Q: What does r2SCAN with semicore states give for an O atom (bonded to 1 In, 1 Ga and 1 Zn at 1.87 to 2.10 Å) in a-InGaZnO4 (cooling rate 3 K/ps) (no defects, quench #8) (remark: such values missed their lab check; a learned potential made the glass)?
A: The ¹⁷O C_Q is -4.64 MHz.

Q: What does DFT-r2SCAN give for a Ga atom (bonded to 4 O; 3.69 Å from the defect) at an O vacancy holding one H (charge -1; as H on metal; the missing O was bonded to 3 Ga; nearest metals Ga at 1.4 Å, In at 2.1 Å, Zn at 2.4 Å, Ga at 3.3 Å and Ga at 3.4 Å) in amorphous 1:3:2 indium-gallium-zinc oxide (remark: not checked against measurements; a learned potential made the glass; metals trap two of the electrons, and in HSE06 such forms are almost never as stable as charge +1; without the cell's charged background, about 0.2 eV higher per unit of positive charge; with the core hole its sign may differ)?
A: The initial-state gallium 1s core-electron binding energy minus its mean value in the film without defects is -0.22 eV and the initial-state contribution to the Ga 1s binding energy shift, referenced to the same atom with no defect present is -0.07 eV.

Q: What does DFT-PBEsol give for a single Ir adatom at a B step (with a triangular microfacet) of Cu(111) (remark: the same calculation in r2SCAN+rVV10 missed its lab check on metal adatoms; the adatom is metastable, as it's lower once it enters or rearranges the surface)?
A: The adatom adsorption energy at the lower step edge, referenced to the isolated atom (negative if bound) is -6.301 eV.

Q: What does r2SCAN+rVV10 give for the 180° domain wall on (010) in polar orthorhombic (Pca21) ZrO2 (with the tetragonal pattern reversed and the polar layers in register, which is locally Pbca, strained across the polar axis by 0% along a and -1.5% along b) (remark: not checked against measurements)?
A: The DW energy is -40.9 mJ/m², the barrier for the whole wall to move one step with oxygen crossing the cation plane is 162.3 mJ/m², the field that removes the barrier for the whole wall to move at 0 K (with oxygen crossing the cation plane) is 11 MV/cm, the wall polarization change ΔP, with oxygen crossing the cation layer is 130.5 μC cm⁻² and the wall-normal expansion is -4 pm.

Q: What does r2SCAN ΔSCF on r2SCAN+rVV10 geometries give for a surface Si atom (bonded to 3 O, and to O of the adsorbate; 0.5 Å below the adsorbate-free surface's top heavy atom) beside reacted atomic O (turned into OH (with H from the slab, on Si)) on α-cristobalite SiO2(101) with 4.9 Si-H per nm² (θ = 0.61 nm⁻²) (remark: its lab check passed, but had no case like this; other products may be lower)?
A: The E_B(Si 2p3/2) (adsorbate-free surface E_vac = 0, calibrated to one experimental line) is 108.42 eV, the Si 2p3/2 chemical shift referenced to the substrate's own Si 2p3/2 line is 0.05 eV, the initial-state contribution to the Si 2p3/2 core-level shift relative to the substrate peak is -0.10 eV and the Si 2p3/2 XPS shift due to final-state effects, measured from the substrate's own peak is 0.15 eV.

Q: What does r2SCAN+rVV10 on rescaled r2SCAN geometries give for an O interstitial defect (O_i) in TaN (tantalum(III) nitride) in P-62m (most stable position, O coordination: 4 Ta + 6 N, O precursor: H2O, by-product: H2) (remark: not checked against measurements)?
A: The solution energy without ZPE correction is -0.01 eV and the solution energy including r2SCAN zero-point energy is -0.19 eV.

Q: What does r2SCAN+rVV10 give for the reaction O-H* + HfCp2Me2 → O-Hf(C5H5)2Me* + CH4 (HfCp2Me2 = bis(cyclopentadienyl)dimethylhafnium) on amorphous HfO2 with 6.7 OH per nm² (1.19 nm² cell) (remark: one patch of a glass that a learned potential made)?
A: The bond distance of the new Hf-O bond in the final state is 1.93 Å.

Q: What does BEEF-vdW on rev-vdW-DF2 geometries give for an ordered monolayer of the phosphonic acid C11H25O4P (R-PO(OH)2 → RPO3H* + H*, R = 11-hydroxyundecyl, H* on a surface anion) on pristine (0001) face of the α polymorph of Al2O3 (remark: not checked against measurements; a small difference, which magnifies errors; at one density or more, protons moved, so the layer isn't quite the equation's product; at one density or more, includes a rearrangement of the surface)?
A: The ΔE_rxn per additional molecule for a coverage change from 2.56 to 3.41 nm⁻² (exothermic if negative) is -2.1 eV and the ΔE_rxn per additional molecule for a coverage change from 3.41 to 5.11 nm⁻² (exothermic if negative) is -2.1 eV.

Q: What does DFT-r2SCAN give for an O vacancy in amorphous In-Zn oxide (In:Zn = 2:1) (168-atom sample no. 8, Fermi level at the conduction band minimum, against ½O2) (remark: a learned potential made the glass; not checked against measurements)?
A: The formation energy of the most favorable site in the +2 charge state is 0.83 eV and the formation energy of the most favorable site in the 0 charge state is 2.79 eV.

Task: estimate the transition-state theory on optB88-vdW//r2SCAN+rVV10 (no better than guessing on published processes) result for the initial uptake of MoO2Br2 after the inhibitor aniline (100 Pa; a full layer wherever it stays) on bare Mo(110) vs. a-SiO2 (4.1 OH/nm²) (gas-phase precursor at a pressure of 10 Pa) (remark: r2SCAN+rVV10 missed its lab check on sticking probabilities; first steps on ideal surfaces, not a film's selectivity; one patch of a glass that a learned potential made; the limits are for a further step that takes 1 s or no time; the slab has a lower form; this approach missed its lab check on selectivity).
Answer: lower bound on the uptake rate on Mo(110) relative to that on SiO2 at 250 °C, as log10 -7.6, lower bound on the uptake rate on Mo(110) relative to that on SiO2 at 400 °C, as log10 -5.9, lower bound on the uptake rate on Mo(110) relative to that on SiO2 at 550 °C, as log10 -4.8, upper bound on log10 of the uptake-rate ratio, Mo(110) to SiO2, at 250 °C -4.7, upper bound on log10 of the uptake-rate ratio, Mo(110) to SiO2, at 400 °C -3.7 and upper bound on log10 of the uptake-rate ratio, Mo(110) to SiO2, at 550 °C -3.0

Task: estimate the scalar-relativistic r2SCAN result for an isolated Zr⁰–Pb⁰ atom pair (lowest-energy state found, classical scattering from the repulsive branch, Zr incident on Pb at rest, as a function of laboratory energy) (remark: not checked against measurements).
Answer: nuclear stopping cross section at 144 eV 353 eV Å², nuclear stopping cross section at 432 eV 669 eV Å², nuclear stopping cross section at 1440 eV 1270 eV Å² and nuclear stopping cross section at 4321 eV 2100 eV Å²

Q: What does B2GP-PLYP-D3(BJ)//ωB97X-D3(BJ) give for the gas-phase ion-pair formation e⁻ + Sn(OH)(dmamp) → Sn(OH)⁻ + dmamp⁺ (rearranged) + e⁻ (dmamp: 1-dimethylamino-2-methyl-2-propoxo) (remark: not checked against measurements)?
A: The 0 K thermochemical threshold energy is 8.15 eV.

Q: What does transition-state theory on CCSD(T)//PBE0-D3(BJ) give for the gas-phase reaction Ir(iPr-amd)(C2H4)2 + NH3 → Ir(NH2)(C2H4)2 + HiPr-amd (iPr-amd: N,N'-diisopropylacetamidinato) (remark: not checked against measurements; the saddle lies below the separated products; the barrier from the reactants' complex may be much higher)?
A: The log10 of the effective first-order rate constant in s⁻¹ for 100 Pa of coreactant at 200 °C is -6.4, the log10 of the effective first-order rate constant in s⁻¹ for 100 Pa of coreactant at 300 °C is -3.6 and the log10 of the effective first-order rate constant in s⁻¹ for 100 Pa of coreactant at 400 °C is -1.6.

Q: What does PBEsol on HSE06 geometries give for the B-Mn pair (B_Si–Mn_i) in diamond cubic elemental silicon (charge +1, spin 5/2, about C3v symmetry, nucleus: Si with 4 Si at 2.35 to 2.36 Å, 4.64 Å from the atom with the most spin, mean of 3 alike)?
A: The Voronoi spin population of the atom is 0.013 electrons.

Q: What does DFT-r2SCAN give for a F atom occupying an O lattice site (F_O) in Si2N2O (disilicon dinitride oxide) in Cmc21 (defect charge of +1) (remark: such values missed their lab check)?
A: The average change in nitrogen 1s binding energy from its perfect-crystal value for 4 atoms 2.7 Å from the defect center (initial-state approximation) is 1.03 eV, the average change in nitrogen 1s binding energy from its perfect-crystal value for 2 atoms 2.8 Å from the defect center (initial-state approximation) is 1.00 eV, the average change in oxygen 1s binding energy from its perfect-crystal value for 2 atoms 3.3 Å from the defect center (initial-state approximation) is 0.67 eV and the average change in nitrogen 1s binding energy from its perfect-crystal value for 2 atoms 3.6 Å from the defect center (initial-state approximation) is 0.62 eV.

Q: What does RPBE//r2SCAN+rVV10 give for the etch step *AlF + HF(g) → *AlF-F + H (on 1 N) (HF splitting its H-F bond) on AlN(10-10), with one F on each top Al and one H on each top N (0.93 nm² cell) (remark: not checked against measurements; a higher saddle may lie on the way; the saddle covers only a later part of the step; the saddle covers only part of the step)?
A: The reverse activation energy is 1.11 eV.

Task: estimate the scalar-relativistic r2SCAN result for an isolated Zn⁰–Cd⁰ atom pair (lowest-energy state found, classical scattering from the repulsive branch, Cd incident on Zn at rest, as a function of laboratory energy) (remark: not checked against measurements).
Answer: nuclear stopping cross section at 272 eV 561 eV Å², nuclear stopping cross section at 816 eV 1070 eV Å², nuclear stopping cross section at 2719 eV 1910 eV Å² and nuclear stopping cross section at 8158 eV 3070 eV Å²

Q: What does r2SCAN+rVV10//rev-vdW-DF2 give for atomic H adlayer on Ni/Si-terminated NiSi(111) (lateral cell area: 1.16 nm²) (remark: not checked against measurements; the surface itself rearranges)?
A: The integral formation energy per adsorbate at 10.4 nm⁻², referred to gaseous H2 is -0.33 eV and the integral formation energy per adsorbate at 23.3 nm⁻², referred to gaseous H2 is 0.00 eV.

Task: estimate the ωB97M-V//r2SCAN+rVV10 result for the reaction N-H* + Mo(cht)(CO)3 → N-Mo(CO)3(cht·H)* (Mo(cht)(CO)3 = tricarbonyl(cycloheptatriene)molybdenum) on amorphous Si3N4, surface groups: 4.3 NH2/nm² + 4.3 NH/nm² (slab cell with a surface area of 1.16 nm²) (remark: not checked against measurements; its edge-sharing tetrahedra may be unusually reactive; one patch of a glass that a learned potential made; the slab has a lower form).
Answer: reaction energy with the products still adsorbed, referenced to the separated reactants 0.32 eV

Task: estimate the detailed balance with unit sticking on rev-vdW-DF2 result for Mo(CH2CHCH2)Cp(CO)2 adsorbed on Mo(110) (remark: this method missed its lab check on binding energies).
Answer: log₁₀ of the desorption rate coefficient in s⁻¹ at 200 °C -35.8, log₁₀ of the desorption rate coefficient in s⁻¹ at 300 °C -26.0 and log₁₀ of the desorption rate coefficient in s⁻¹ at 400 °C -19.1

Task: estimate the HSE06 on r2SCAN+rVV10 geometries result for wurtzite GaN with 4.17% B on the cation sublattice ((0001) film, in-plane biaxial strain 0%, a single quasi-random Ga46B2N48 configuration, best (lowest) unconstrained path found for reversing P in 48 f.u.) (remark: not checked against measurements).
Answer: barrier height for polarization switching 107.1 meV per formula unit

Task: estimate the r2SCAN+rVV10 result for SiH2 adsorbed on bare Ru(0001) (coverage 0.99 per nm², intact) (remark: partly dissociated, with a bond stretched by over 18%; at best metastable, as a reacted form is lower in r2SCAN+rVV10).
Answer: slab deformation energy 0.14 eV, adsorbate deformation energy 0.42 eV, interaction energy of the deformed adsorbate and surface -5.62 eV, E_ads,nl (nonlocal dispersion part of the adsorption energy) -0.26 eV, ΔE_ZPE on adsorption 0.11 eV and maximum adsorbate vibrational wavenumber (harmonic approximation) 2186 cm⁻¹

Task: estimate the DFT-r2SCAN result for m-phase Hf0.5Zr0.5O2 (P21/c) with a cerium content of 12.5% of all cations (on a (001) polar-phase template at 0% epitaxial strain, in its own energetically favored orientation, one Hf14Zr14Ce4O64 quasirandom configuration) (remark: not checked against measurements).
Answer: mean static dielectric constant at fixed strain 20.8, clamped out-of-plane static dielectric constant with the long axis normal to the film and the 2-fold axis in-plane 17.8, direction-averaged optical permittivity 4.97, lowest eigenvalue of the clamped static dielectric tensor 17.5, middle principal static relative permittivity at fixed strain 22.1 and greatest principal value of the static relative permittivity tensor at zero strain change 22.7

Q: What does HSE06 ΔSCF give for a Si atom (bonded to 1 N at 1.71 Å and 3 Si at 2.35 to 2.36 Å; 1.1 Å into the Si0.75Ge0.25 from the interface) in a stack of nitrided SiO2 on Si0.75Ge0.25(110) strained to Si (remark: atoms' shifts narrowly missed their lab check; one small model of the interface; the frozen core made Si's shifts 12% too large in test molecules)?
A: The Si 2p BE shift (reference: mean peak position inside the Si0.75Ge0.25) is 0.27 eV.